Crystal	Space group	Functional	Result
α-copper(II) orthovanadate	P$\bar{1}$, #2	Boltzmann equation in the hybrid HSE06	share of the lattice thermal conductivity that is tunnelling between modes at 300 K by the Boltzmann equation in HSE06 4.88 %; mean width of the phonons, as a share of their frequency, at 300 K by the Boltzmann equation in HSE06 1.79 %
monoclinic vanadium oxydifluoride	Cc, #9	Boltzmann equation in the hybrid HSE06	share of the lattice thermal conductivity that is tunnelling between modes at 300 K by the Boltzmann equation in HSE06 6.47 %; mean width of the phonons, as a share of their frequency, in HSE06 at 300 K 2.2 %